MoRbSO6 in No. 149 | MACE-MPA-0 (machine-learned potential) | bulk modulus 53 GPa
CuIn in C2/m | r²SCAN | volume 17.7 Å³/atom
Ca3BeN2O in P4/mmm | PBEsol | elastic Debye temperature 566.7 K
Si6GeCSn4 in No. 5, biaxially strained by +2.4% in the (001) plane, cell otherwise fixed | PBEsol | density of states within about 0.4 eV of the Fermi level 0.170 states/eV per atom | energy relative to the unstrained cell 12.94 meV/atom | mean in-plane stress, positive in tension 3.638 GPa
YNi4Ge in Cmmm | LDA | density of states within about 0.2 eV of the Fermi level 0.628 states/eV per atom
SnZnKRb in No. 11, biaxially strained by +3.6% in the (001) plane, cell otherwise fixed | r2SCAN+D3(BJ)-ATM | energy relative to the unstrained cell 8.815 meV/atom | mean in-plane stress, positive in tension 0.982 GPa
In2Pd2Co in No. 156 | r²SCAN (remark: doubtful; without LO-TO splitting) | highest zone-center phonon 211 cm-1
Au2HgGeS2Te2 in Fmm2 | r2SCAN-L | formation energy -0.05 eV/atom